With r2SCAN ΔSCF on r2SCAN+rVV10 geometries, we obtain for a Sn atom (in C6H18N3Sn; bonded to 3 N, and to Ge of the surface) of the adsorbed product of the step Sn(NMe2)4 → Sn(NMe2)3* + NMe2* on clean Ge(100)-p(2×2) with buckled dimers (θ = 0.78 nm⁻²) (remark: not checked against measurements; the product may have lower forms) an initial-state part of the Sn 3d5/2 shift (relative to Sn bonded to 4 N in gaseous Sn(NMe2)4) of 2.26 eV.